First-principles data

HfTaNi2Ge4 (P4mm) by r2SCAN meta-GGA (remark: doubtful: the cells may be in different spin or electronic states, so their differences needn't come from the stated change) => density of electronic states g(E) within roughly 0.2 eV on either side of the Fermi level 0.758 states/eV per atom
Ta2Al (I4/mmm) by r²SCAN+SOC => density of electronic states g(E) within roughly 0.2 eV on either side of the Fermi level 0.890 states/eV per atom, mean carrier speed at the Fermi energy 3.108 10⁵ m/s
PtPdPb4 (P4/mmm) by r2SCAN meta-GGA => density of electronic states g(E) within roughly 0.2 eV on either side of the Fermi level 0.495 states/eV per atom
InAu5Al (P4/mmm) by r2SCAN meta-GGA => density of electronic states g(E) within roughly 0.2 eV on either side of the Fermi level 0.277 states/eV per atom
L1₁-ordered PtCu, under 6 GPa pressure by TPSS => density of electronic states g(E) within roughly 0.2 eV on either side of the Fermi level 0.408 states/eV per atom, mean carrier speed at the Fermi energy 7.688 10⁵ m/s
Hf2SSe2Te (P3m1) by HSE06+D3(BJ) => density of electronic states g(E) within roughly 0.2 eV on either side of the Fermi level 0.140 states/eV per atom, arithmetic mean of the Voigt and Reuss shear moduli 29.62 GPa, VRH Young's modulus 71.27 GPa, C11 115.6 GPa, C12 18.49 GPa, C13 13.47 GPa
TaTiW2 (P2/m) by HSE06 hybrid DFT => density of electronic states g(E) within roughly 0.2 eV on either side of the Fermi level 0.771 states/eV per atom, mean carrier speed at the Fermi energy 4.879 10⁵ m/s
Nb5In (P4/mmm), biaxially strained by +1.2% in the (001) plane by TM => density of electronic states g(E) within roughly 0.2 eV on either side of the Fermi level 0.769 states/eV per atom, strain energy per atom 3.474 meV/atom, mean biaxial stress (tension positive) 3.108 GPa
BaInAlGe2 (P3m1) by HSE06 hybrid DFT => density of electronic states g(E) within roughly 0.2 eV on either side of the Fermi level 0.050 states/eV per atom
TaW2 (Cmcm) by r2SCAN meta-GGA => density of electronic states g(E) within roughly 0.2 eV on either side of the Fermi level 0.410 states/eV per atom
Y2LaSi6 (P6/mmm), on the lattice of Ca2LaSi6 by OFR2 (remark: doubtful) => density of electronic states g(E) within roughly 0.2 eV on either side of the Fermi level 0.550 states/eV per atom
RuSi (Immm) by r2SCAN meta-GGA => density of electronic states g(E) within roughly 0.2 eV on either side of the Fermi level 0.392 states/eV per atom, mean carrier speed at the Fermi energy 4.607 10⁵ m/s
Ag3Sb (Pmmn), +2.25% biaxial strain in the (010) plane by HISS+SOC => density of electronic states g(E) within roughly 0.2 eV on either side of the Fermi level 0.113 states/eV per atom, strain energy per atom 6.058 meV/atom, mean biaxial stress (tension positive) 2.182 GPa
Hg4Cu (I4/mmm) by BEEF-vdW (remark: doubtful: it relaxed to a cell whose proportions differ from the given one's by over 8%) => density of electronic states g(E) within roughly 0.2 eV on either side of the Fermi level 0.316 states/eV per atom
Au4AgIn (C2/m) by HISS+SOC => density of electronic states g(E) within roughly 0.2 eV on either side of the Fermi level 0.258 states/eV per atom
ThCr2Si2-type SrCo2Si2 (I4/mmm), biaxially strained by -1% in the (001) plane by r2SCAN meta-GGA => density of electronic states g(E) within roughly 0.2 eV on either side of the Fermi level 0.307 states/eV per atom, strain energy per atom 2.313 meV/atom, mean biaxial stress (tension positive) -2.164 GPa